Simulation summary

We ran RPBE ΔSCF on r2SCAN+rVV10 geometries on a Pd atom (bonded to 8 C) of gaseous (allyl)(cyclopentadienyl)palladium (PdCp(allyl)) (isolated molecule) (remark: its lab check passed, but lacked some of these elements; its calibration, in a metal, may not carry over; less sure for a transition metal in a compound) and found that its Pd 3d5/2 ionization potential (IP, relative to vacuum, aligned to one experimental line) is 343.00 eV.
When a surface Pd atom (bonded to 9 Pd, and to Mo of the adsorbate; level with the adsorbate-free surface's top heavy atom) beside the adsorbed product of the step MoO2Cl2 → MoO2Cl* + Cl* on clean Pd(111) (areal coverage of 0.95 per square nanometer) is calculated with PBEsol ΔSCF on r2SCAN+rVV10 geometries (remark: its lab check passed, but had no case like this; the product may have lower forms), the binding energy Eb of the palladium 3d5/2 level with respect to the Fermi energy after calibration to one experimental line is 335.77 eV and the palladium 3d5/2 core-electron binding energy shift (ΔCEBE) from the same level in the substrate is 0.68 eV.
When a Pd atom (bonded to 4 O) of gaseous bis(hexafluoroacetylacetonato)palladium (Pd(hfac)2) (isolated molecule) is calculated with HSE06 ΔSCF on r2SCAN+rVV10 geometries (remark: its lab check passed, but lacked some of these elements; its calibration, in a metal, may not carry over; functionals disagree widely; less sure for a transition metal in a compound), the Pd 3d5/2 ionization potential (IP, relative to vacuum, aligned to one experimental line) is 345.55 eV.